Simulation summary

Q: What does r²SCAN+rVV10 give for C7H8O2S [P21/c, monoclinic]?
A: The V/N is 9.5 Å³ per atom.

Q: What does r²SCAN with HSE06 band edges give for Va_F in Sr2BN2F [Pnma, orthorhombic] (at the allowed chemical potentials that minimize its formation energy)?
A: The ΔH_f (E_F = E_VBM + E_g/2) is -0.01 eV.

Q: What does DD-RSH-CAM give for interstitial H in Tl2SiS3 [P-1]?
A: The (1+/1−) defect level above the top of the valence band is 1.69 eV and the (1+/1−) defect level below the bottom of the conduction band is 1.23 eV.

Q: What does r2SCAN give for a random mixed crystal of Co2MnGe0.25Ga0.75 [Fm-3m, cubic]?
A: The site-averaged size of the atomic-sphere spin moment on cobalt is 0.90 Bohr magnetons, the site-averaged size of the atomic-sphere spin moment on manganese is 2.99 Bohr magnetons, the site-averaged size of the atomic-sphere spin moment on gallium is 0.08 Bohr magnetons and the site-averaged size of the atomic-sphere spin moment on germanium is 0.05 Bohr magnetons.

Task: estimate the HSE06 result for Sn_Cu in Cu6SnWSe8 [F-43m, cubic] (remark: further charges may be stable).
Answer: (1+/0) defect level above the top of the valence band 1.03 eV and (1+/0) defect level below the bottom of the conduction band 0.02 eV

Q: What does r2SCAN give for Va_Al⁰ in ordered In0.5Al0.5N [Pna21, orthorhombic] (Al-rich conditions)?
A: The energy of formation is 9.73 eV.

Q: What does HSE06 give for the (100) surface of Ni4TiGeO8 [F-43m] (ending in half a plane of Ni2O4 over Ti, from the bulk band edges)?
A: The electron affinity (EA) is 3.95 eV.

Q: What does r2SCAN give for a random alloy of Mo0.733V0.267B [Cmcm]?
A: The mixing energy per atom (ΔE_mix) is -4.9 meV/atom, the mixing enthalpy interaction parameter is -0.050 eV per shared site, the mass density is 7.89 g cm⁻³ and the (V − V_Vegard)/V_Vegard is 0.4 %.